Calculated properties

a-Si3N4 surface bearing 4.3 NH2 groups and 4.3 NH groups per nm², reaction Mo(CO)6 → MoC6O6(NH2)* (in which the surface's Si-N bond parts, with what it took from the surface in brackets) at a full inhibitor layer of pivalic acid (bound by tBuCOOH + NH2* → C5H9O2* + NH3; 3.4 per nm²), less one molecule per cell,, A = 1.16 nm² per cell
functional: r²SCAN+rVV10
remark: not checked against measurements; its edge-sharing tetrahedra may be unusually reactive; one patch of a glass that a learned potential made; the slab has a lower form
ΔETS (vs. separated reactants): 1.79 eV
activation barrier relative to the adsorbed state: 2.37 eV
TS energy on the inhibited surface relative to that on the uninhibited surface, each at its best site: 0.79 eV
adsorbed-product state energy with respect to the isolated reactants: 0.52 eV

a-SiO2 slab with 4.1 surface OH per nm², reaction O-[C3H9Si]* + SiH(NMe2)3 → O-SiH(NMe2)2* + [C3H9Si]NMe2 (SiH(NMe2)3 = tris(dimethylamino)silane) at a full inhibitor layer of (dimethylamino)trimethylsilane (bound by SiMe3(NMe2) + H* → SiC3H9* + C2H7N; 2.8 per nm²), less one molecule per cell,, A = 1.45 nm² per cell
functional: r²SCAN+rVV10
remark: not checked against measurements; one patch of a glass that a learned potential made; the slab has a lower form
ΔETS (vs. separated reactants): 1.63 eV
activation barrier relative to the adsorbed state: 2.33 eV
adsorbed-product state energy with respect to the isolated reactants: -0.31 eV
overall energy change of reaction from isolated reactants to isolated products: -0.01 eV

clean TiN(100) surface, reaction Mo(PhEt)2 → Mo(PhEt)* + PhEt* (Mo(PhEt)2 = bis(ethylbenzene)molybdenum) at a full inhibitor layer of butanal (bound by butanal → C4H7O* + ½ H2; 5.6 per nm²), A = 1.78 nm² per cell
functional: optB88-vdW//r²SCAN+rVV10
remark: not checked against measurements; a structure isn't fully relaxed; a surface atom is drawn up, over an unknown barrier; from a constrained structure, not a true saddle; the inhibitors move aside, over an unknown barrier
ΔETS (vs. separated reactants): 7.20 eV
TS energy on the inhibited surface relative to that on the uninhibited surface, each at its best site: 7.36 eV

clean ruthenium (0001) surface, reaction [C4H9S]* + HfCp(OMe)3 → OMe* + [C4H9S]Hf(C5H5)(OMe)2 (HfCp(OMe)3 = (cyclopentadienyl)trimethoxohafnium) at a full inhibitor layer of butanethiol (bound by BuSH → C4H9S* + ½ H2; 5.7 per nm²), A = 1.57 nm² per cell
functional: r²SCAN+rVV10
remark: not checked against measurements; from a constrained structure, not a true saddle
ΔETS (vs. separated reactants): 5.74 eV
activation barrier relative to the adsorbed state: 6.29 eV

Cu2O(100) model of the Cu native oxide, with 5.6 bridging OH sites per nm², reaction Ru(EtCp)2 → C14H17Ru* + H* (by C-H scission, and then H2O leaves to the gas; Ru(EtCp)2 = bis(ethylcyclopentadienyl)ruthenium) at a full inhibitor layer of (dimethylamino)trimethylsilane (bound by SiMe3(NMe2) + H* → SiC3H9* + C2H7N; 2.8 per nm²), A = 1.43 nm² per cell
functional: r²SCAN+rVV10
remark: not checked against measurements; a higher saddle may lie on the way; a surface atom is drawn up, over an unknown barrier; an unconfirmed saddle
ΔETS (vs. separated reactants): 2.17 eV
activation barrier relative to the adsorbed state: 2.85 eV
TS energy on the inhibited surface relative to that on the uninhibited surface, each at its best site: 1.66 eV

a-HfO2 slab with 6.7 surface OH per nm², reaction [C2H5S]* + HfCl4 → Cl* + [C2H5S]HfCl3 at a full inhibitor layer of ethanethiol (bound by EtSH + OH* → C2H5S* + H2O; 3.3 per nm²), A = 1.19 nm² per cell
functional: r²SCAN+rVV10
remark: not checked against measurements; from a constrained structure, not a true saddle; one patch of a glass that a learned potential made; the constraint may raise the top; the products lie above the transition state
ΔETS (vs. separated reactants): -0.57 eV

clean copper (111) surface, reaction Hf(OtBu)4 → C16H35HfO4* + H* (by C-H scission; Hf(OtBu)4 = tetrakis(tert-butoxo)hafnium) at a full inhibitor layer of ethanol (bound by EtOH → C2H5O* + ½ H2; 4.7 per nm²), A = 1.48 nm² per cell
functional: r²SCAN+rVV10
remark: not checked against measurements; an unconfirmed saddle; the inhibitors move aside, over an unknown barrier
ΔETS (vs. separated reactants): 0.83 eV
activation barrier relative to the adsorbed state: 1.76 eV
TS energy on the inhibited surface relative to that on the uninhibited surface, each at its best site: 1.18 eV

OH-terminated a-WO3 (4.1 OH/nm²) as a model for tungsten native oxide, reaction MoCl5 → MoCl4* + Cl* at a full inhibitor layer of (dimethylamino)trimethylsilane (bound by SiMe3(NMe2) + H* → SiC3H9* + C2H7N; 2.7 per nm²), A = 1.46 nm² per cell
functional: rev-vdW-DF2//r²SCAN+rVV10
remark: not checked against measurements; a higher saddle may lie on the way; an unconfirmed saddle; one patch of a glass that a learned potential made
ΔETS (vs. separated reactants): 0.74 eV
activation barrier relative to the adsorbed state: 1.18 eV
TS energy on the inhibited surface relative to that on the uninhibited surface, each at its best site: 1.29 eV

Hf2Si2O5N2 (amorphous), reaction Si-N + NH3 → Si-NH2 + H-N of one molecule with one Si-N bond, one 1.78 Å bond picked for low TS energy, with 2 O and 2 N on the attacked Si and 1 Si and 3 Hf on the leaving N, whose other bonds make 98°, 112° and 136° with the reacting bond
functional: r²SCAN on r²SCAN+rVV10 geometries
remark: barely checked against measurements; a learned potential made the glass; probably about 0.2 eV too low, to judge by coupled cluster on molecules; the search is unsure in glasses with a metal; the highest of 2 saddles; a higher saddle may lie on the way
E(TS) − E(free molecule) − E(empty glass): 0.12 eV

Si28B24N54C8H10 model of amorphous SiBCN with 8 at.% hydrogen, reaction B-N + H2O → B-OH + H-N of one molecule with one B-N bond, one reaction site selected for a low transition state, bond length 1.45 Å, 3 N on the attacked B, 1 H and 2 B on the leaving N, angles to that bond at N of 104° and 118°
functional: PBE0-D3(BJ) on r²SCAN+rVV10 geometries
remark: barely checked against measurements; the glass is a bond-switching model; this glass's gap and easiest reactions may be those of defects; probably about 0.2 eV too low, to judge by coupled cluster on molecules; the attacked bond doesn't fully break
E(TS) − E(free molecule) − E(empty glass): -0.25 eV

amorphous hydrogenated silicon carbonitride (a-SiCN:H) containing 21 at.% hydrogen (Si46N32C26H28 model), reaction Si-H + NH3 → Si-NH2 + H2 of one molecule with one Si-H bond, at a representative 1.47 Å Si–H bond, with the attacked Si coordinated by 1 H, 2 N and 1 C, and the leaving H by 1 Si
functional: r²SCAN+rVV10
remark: barely checked against measurements; the glass is a bond-switching model; other bonds change too; this glass's gap and easiest reactions may be those of defects; probably about 0.2 eV too low, to judge by coupled cluster on molecules; the highest of 2 saddles
E(TS) − E(free molecule) − E(empty glass): 2.08 eV
activation energy relative to the molecule's lowest-energy state next to the bond: 1.77 eV

clean tungsten (110) surface, reaction [C5H7O2]* + AlMe2(OiPr) → Me* + [C5H7O2]AlMe(OiPr)* (AlMe2(OiPr) = isopropoxodimethylaluminium) at a full inhibitor layer of acetylacetone (enol) (bound by Hacac → C5H7O2* + ½ H2; 2.7 per nm²), A = 1.48 nm² per cell
functional: optB88-vdW//r²SCAN+rVV10
remark: not checked against measurements; from a constrained structure, not a true saddle
ΔETS (vs. separated reactants): 0.34 eV
activation barrier relative to the adsorbed state: 1.05 eV

amorphous MoO3 slab with a surface OH density of 4.1 per nm², modeling the native oxide on molybdenum, reaction O-[C3H9Si]* + MoO2Cl2 → O-MoOCl2(O[C3H9Si])* at a full inhibitor layer of (dimethylamino)trimethylsilane (bound by SiMe3(NMe2) + H* → SiC3H9* + C2H7N; 2.7 per nm²), less one molecule per cell,, A = 1.46 nm² per cell
functional: ωB97M-V//r²SCAN+rVV10
remark: not checked against measurements; from a constrained structure, not a true saddle; one patch of a glass that a learned potential made
ΔETS (vs. separated reactants): 1.47 eV
activation barrier relative to the adsorbed state: 2.43 eV

amorphous hydrogenated silicon carbonitride (a-SiCN:H) containing 39 at.% hydrogen (Si36N22C28H54 model), reaction Si-N + CH3OH → Si-OCH3 + H-N of one molecule with one Si-N bond, for one 1.76 Å bond chosen as representative, with 4 N around the Si under attack and 1 H plus 2 Si around the leaving N, at 112° and 113° to the bond
functional: r²SCAN on r²SCAN+rVV10 geometries
remark: barely checked against measurements; the glass is a bond-switching model; probably about 0.2 eV too low, to judge by coupled cluster on molecules; the highest of 2 saddles
E(TS) − E(free molecule) − E(empty glass): 2.69 eV
activation energy relative to the molecule's lowest-energy state next to the bond: 3.01 eV

Si40O40N18C10H14 model of amorphous SiOCN with 11 at.% hydrogen, reaction Si-O + H2O → Si-OH + H-O of one molecule with one Si-O bond, arithmetic mean across 3 typical bonds
functional: rev-vdW-DF2 on r²SCAN+rVV10 geometries
remark: barely checked against measurements; the glass is a bond-switching model; probably about 0.2 eV too low, to judge by coupled cluster on molecules; at some sites the attacked bond doesn't fully break
E(TS) − E(free molecule) − E(empty glass): 1.47 eV
activation energy relative to the molecule's lowest-energy state next to the bond: 2.03 eV

clean molybdenum (110) surface, reaction Mo(MeCp)(CO)2(NO) → O* + C8H7MoNO2* (Mo(MeCp)(CO)2(NO) = dicarbonyl(methylcyclopentadienyl)(nitrosyl)molybdenum) at a full inhibitor layer of bis(dimethylamino)dimethylsilane (bound by SiMe2(NMe2)2 → SiC6H17N2* + ½ H2; 2.0 per nm²), A = 1.54 nm² per cell
functional: optB88-vdW//r²SCAN+rVV10
remark: not checked against measurements; from a constrained structure, not a true saddle; the inhibitors move aside, over an unknown barrier; the top may be a constrained point on the way into the layer
ΔETS (vs. separated reactants): -0.43 eV
TS energy on the inhibited surface relative to that on the uninhibited surface, each at its best site: 5.55 eV

clean Si(001)-(2×1), reaction AsH3(g) → AsH2* + H* (dissociative adsorption) at the two atoms of one dimer (bare Ge and bare Ge), A = 2.36 nm² per surface cell
functional: rev-vdW-DF2//r²SCAN+rVV10
remark: r2SCAN+rVV10 missed its lab check on barriers
relative energy of the transition state (zero = separated reactants): 0.01 eV
Ea,rev: 1.56 eV

amorphous Si28B6P4O75 (BPSG, 3 B : 2 P : 14 Si), reaction B-O + HCl → B-Cl + H-O of one molecule with one B-O bond, one scissile bond (1.37 Å, chosen for a low TS), attacked B center bound to 3 O, leaving-group O to 1 B and 1 Si at 118° to the scissile bond
functional: r²SCAN on r²SCAN+rVV10 geometries
remark: barely checked against measurements; the glass is a bond-switching model; probably about 0.2 eV too low, to judge by coupled cluster on molecules; the attacked bond doesn't fully break
E(TS) − E(free molecule) − E(empty glass): 1.00 eV
activation energy relative to the molecule's lowest-energy state next to the bond: 1.33 eV

Si-rich hydrogenated amorphous silicon nitride (a-SiN:H, 13 at.% H, Si52N56H16 supercell), reaction Si-H + HF → Si-F + H2 of one molecule with one Si-H bond, local environment of one 1.49 Å bond selected for low product-state energy: target Si linked to 1 H and 3 N, outgoing H to 1 Si
functional: PBE0-D3(BJ) on r²SCAN+rVV10 geometries
remark: barely checked against measurements; the glass is a bond-switching model; probably about 0.2 eV too low, to judge by coupled cluster on molecules
E(TS) − E(free molecule) − E(empty glass): 1.23 eV
activation energy relative to the molecule's lowest-energy state next to the bond: 1.38 eV

Si22C22O33H66 model of organosilicate glass (SiCOH) with a methyl-to-silicon ratio of 1, reaction Si-O + HBr → Si-Br + H-O of one molecule with one Si-O bond, at one 1.65 Å bond selected for a low product energy, attacked Si coordinated by 3 O and 1 C, leaving O by 2 Si, Si–O–Si angle 128°
functional: PBE0-D3(BJ) on r²SCAN+rVV10 geometries
remark: barely checked against measurements; the glass is a bond-switching model; probably about 0.2 eV too low, to judge by coupled cluster on molecules
E(TS) − E(free molecule) − E(empty glass): 1.08 eV
activation energy relative to the molecule's lowest-energy state next to the bond: 1.27 eV

silicon (amorphous, hydrogenated, 10 at.% H, cell formula H12Si108), reaction Si-Si + NH3 → Si-NH2 + H-Si of one molecule with one Si-Si bond, arithmetic mean across 3 typical bonds
functional: rev-vdW-DF2 on r²SCAN+rVV10 geometries
remark: barely checked against measurements; a learned potential made the glass; some cells of the glass have a lower form; probably about 0.2 eV too low, to judge by coupled cluster on molecules; many such bonds gave no path; at some sites a higher saddle may lie on the way
E(TS) − E(free molecule) − E(empty glass): 3.38 eV

amorphous Al2O3 with 7.2 OH per nm², reaction O-H* + Mo(NtBu)2(NMe2)2 → O-Mo(NtBu)2(NMe2)* + HNMe2 (Mo(NtBu)2(NMe2)2 = bis(tert-butylimido)bis(dimethylamido)molybdenum) at a full inhibitor layer of butylphosphonic acid (bound by BuPO3H2 + OH* → PC4H10O3* + H2O; 5.4 per nm²), less one molecule per cell,, 1.11 nm² cell
functional: optB88-vdW//r²SCAN+rVV10
remark: not checked against measurements; from a constrained structure, not a true saddle; one patch of a glass that a learned potential made; the reference layer relaxed to a lower form; the slab has a lower form
ΔETS (vs. separated reactants): 7.75 eV
TS energy on the inhibited surface relative to that on the uninhibited surface, each at its best site: 9.03 eV

bare Co(0001), reaction Ru(tmm)(CO)3 → C7H5O3Ru* + H* (by C-H scission; Ru(tmm)(CO)3 = tricarbonyl(trimethylenemethane)ruthenium) at a full inhibitor layer of bis(dimethylamino)dimethylsilane (bound by SiMe2(NMe2)2 → SiC6H17N2* + ½ H2; 0.7 per nm²), 1.47 nm² cell
functional: r²SCAN+rVV10
remark: not checked against measurements
ΔETS (vs. separated reactants): -1.49 eV
activation barrier relative to the adsorbed state: 0.64 eV
TS energy on the inhibited surface relative to that on the uninhibited surface, each at its best site: 0.90 eV
adsorbed-product state energy with respect to the isolated reactants: -2.02 eV

amorphous ZrO2, reaction Zr-O + H2 → Zr-H + H-O of one molecule with one Zr-O bond, lowest found in a search over such bonds
functional: r²SCAN+rVV10
remark: barely checked against measurements; a learned potential made the glass; probably about 0.2 eV too low, to judge by coupled cluster on molecules; the search is unsure in glasses with a metal; the attacked bond doesn't fully break; a higher saddle may lie on the way
E(TS) − E(free molecule) − E(empty glass): 0.85 eV

ZrSiO4 (amorphous), reaction Zr-O + H2O → Zr-OH + H-O of one molecule with one Zr-O bond, for cleavage of one typical Zr–O bond of length 1.99 Å, Zr center bound to 8 O, departing O bound to 1 Si and 1 Zr, Zr–O–Si angle 160°
functional: r²SCAN+rVV10
remark: barely checked against measurements; a learned potential made the glass; other bonds change too; probably about 0.2 eV too low, to judge by coupled cluster on molecules; the search is unsure in glasses with a metal; the attacked bond doesn't fully break; a higher saddle may lie on the way
E(TS) − E(free molecule) − E(empty glass): 1.52 eV

a-TiO2 slab with 4.1 surface OH per nm², reaction Ru(tmm)(CO)3 → Ru(tmm)(CO)2* + CO (Ru(tmm)(CO)3 = tricarbonyl(trimethylenemethane)ruthenium) at a full inhibitor layer of pyridine (bound by pyridine + H* → C5H6N*; 1.4 per nm²), A = 1.46 nm² per cell
functional: ωB97M-V//r²SCAN+rVV10
remark: not checked against measurements; an unconfirmed saddle; one patch of a glass that a learned potential made; the reference layer relaxed to a lower form
ΔETS (vs. separated reactants): 0.80 eV
activation barrier relative to the adsorbed state: 1.59 eV

Si(111), with one H on each top Si atom, etch step (*Si)3Si• + BCl3(g) → (*Si)3SiCl + BCl2(g) (the dangling bond taking Cl from BCl3), 1.15 nm² cell
functional: r²SCAN+rVV10
remark: this method missed its lab check on barriers; semilocal DFT tends to lower or remove radicals' barriers
transition state energy ETS referenced to the free reactants: 0.61 eV
reverse barrier from the adsorbed products: 0.10 eV

a-Ta2O5 slab with 4.7 surface OH per nm², reaction O-H* + Ru(EtCp)2 → O-Ru(EtCp)* + EtCpH (Ru(EtCp)2 = bis(ethylcyclopentadienyl)ruthenium) at a full inhibitor layer of (dimethylamino)trimethylsilane (bound by SiMe3(NMe2) + H* → SiC3H9* + C2H7N; 3.9 per nm²), less one molecule per cell,, A = 1.27 nm² per cell
functional: rev-vdW-DF2//r²SCAN+rVV10
remark: not checked against measurements; one patch of a glass that a learned potential made; the slab has a lower form
ΔETS (vs. separated reactants): 1.92 eV
TS energy on the inhibited surface relative to that on the uninhibited surface, each at its best site: 1.65 eV
adsorbed-product state energy with respect to the isolated reactants: 1.29 eV
overall energy change of reaction from isolated reactants to isolated products: 2.05 eV